Within DFT (r2SCAN), Hf4Zr16O37S (P1) is found to have a crystallographic density Dx of 6.60 g/cc, a decomposition energy (negative if stable) of 82 meV per atom and a cohesion energy of 7.45 eV atom⁻¹.
Zn2PBr (#122) was studied in evGW0, where its computed bandgap equals 3.24 eV.
Within DFT (r2SCAN), Al3Fe2Mn (#47) is found to have an average energy of a set of vacancies of 1.65 eV.
Within DFT (r2SCAN), Cu3Ag21Si7BO32 (#146) is found to have an E_form of -1.19 eV atom⁻¹.